crystal & case & functional & remark & result \\
\hline
gaseous SnCl(NH2) & name: amidochlorotin & ωB97M-V//ωB97X-D3(BJ) & - & cation energy change on optimisation from the neutral molecule's geometry -0.63 eV; negative-ion energy change on relaxing from the neutral's geometry -0.37 eV \\
a rearranged form of bare monoclinic HfO2(001), after replacing 2.8 O per nm² by S & 1.05 nm² cell & r2SCAN+rVV10 & - & Q$_{Bader}$ (mean) of added S bound to 2 Hf -1.18 e; ⟨d(S–Hf)⟩ for added S bonded to 2 Hf 2.514 angstrom \\
gas-phase dissociative ionization e⁻ + SiBr(NMe2)2 → Si(NMe2)2 + Br⁺ + 2 e⁻ & - & B2GP-PLYP-D3(BJ)//ωB97X-D3(BJ) & not checked against measurements & thermochemical threshold at 0 K 13.91 eV \\
cleavage of fluorine from surface-bound SiF$_3$N(CH$_3$)$_2$, with SiF$_2$N(CH$_3$)$_2$ and F both staying adsorbed, on TaSi$_2$(10-12) terminated by silicon & - & harmonic transition-state theory on RPBE//rev-vdW-DF2 & DFT didn't follow the whole path; the reactant is unbound in this method, so this means little & log10(k$_f$/s⁻¹) at 200 °C 1.3; log10(k$_f$/s⁻¹) at 300 °C 3.1; log10(k$_f$/s⁻¹) at 400 °C 4.3 \\